Computed values

With PET-OMAD-S (machine-learned potential), we obtain for HfZrSe4 (Cmmm) an energy relative to the P-4m2 structure of -141.2 meV/atom.

With DFT (LDA), we obtain for ordered Hf0.5Zr0.5O2 (P21/c) (remark: doubtful: it includes the strain energy of another functional's geometry) an energy relative to the P-4m2 structure of 60.02 meV/atom.

With vdW-DF-cx, we obtain for lutetium tantalum oxide (LuTaO4) (P2/c) (remark: doubtful: it includes the strain energy of another functional's geometry) an energy relative to the P-4m2 structure of -140.7 meV/atom.

With MACE-MPA-0 (machine-learned potential), we obtain for HfSnO4 (I41/a) an energy relative to the P-4m2 structure of -29.24 meV/atom.

With DFT-r2SCAN, we obtain for ordered HgSe0.5Te0.5 (P3m1) an energy relative to the P-4m2 structure of 9.14 meV/atom.

Calculations on ordered Hf0.5Ti0.5O2 (Cmmm) with DFT (LDA) (remark: doubtful: it includes the strain energy of another functional's geometry) yield an energy relative to the P-4m2 structure of -42.41 meV/atom.